Simulation summary

We ran DFT (r2SCAN) on triclinic FrPtS2O8 (P-1, #2) and found that its mean Bader charge on francium atoms is 0.95 e, its mean Bader charge on platinum atoms is 1.32 e, its mean Bader charge on sulfur atoms is 4.00 e and its mean Bader charge on oxygen atoms is -1.28 e.
We ran DFT (r2SCAN) on tetragonal Cu3BSe4 (I-42m, #121) and found that its mean Bader charge on copper atoms is 0.47 e, its mean Bader charge on boron atoms is 0.80 e and its mean Bader charge on selenium atoms is -0.55 e.